Simulation summary

Q: What does DFT-HSE06 give for trigonal BaMnWO6 in P312, no. 149?
A: The lattice parameter along the a axis is 5.098 Å and the length of lattice vector c is 5.741 Å.

Task: estimate the DFT-PBEsol result for a film with its surfaces parallel to the (110) planes of La3AuZn2 (about 8 Å thick).
Answer: lattice parameter along the a axis 5.262 Å, lattice constant b 10.97 Å, mean nearest-neighbor separation 3.106 Å and thickness between the outermost atoms 5.183 Å